DFT results

Compound  Case  Theory  Remark  Result
densified non-crystalline SiO₂  one N2 molecule, at the top of the barrier for crossing a ring of 9 Si and 9 O at one periodic cell's bottleneck, centred 2.12 Å from the nearest atom of the undisturbed structure, closest gas–glass contact N–O 2.42 Å  r2SCAN+rVV10  the glass is a bond-switching model  harmonic wavenumber of the guest with the glass held still (highest mode) 2490 cm-1; harmonic wavenumber of the guest with the glass held still (2nd highest mode) 400 cm-1; harmonic wavenumber of the guest with the glass held still (3rd highest mode) 290 cm-1; harmonic wavenumber of the guest with the glass held still (4th highest mode) 280 cm-1; harmonic wavenumber of the guest with the glass held still (5th highest mode) 220 cm-1
organosilicate glass (SiCOH) with CH3/Si = 2/3 (Si₂₇C₁₈O₄₅H₅₄ model)  one Ar atom, transition state with closest guest–host pair Ar···H at 2.74 Å, in one cell's bottleneck centred 1.8 Å from the nearest atom of the glass without the guest  r2SCAN+rVV10  the glass is a bond-switching model  harmonic wavenumber of the guest with the glass held still (highest mode) 110 cm-1; harmonic wavenumber of the guest with the glass held still (2nd highest mode) 60 cm-1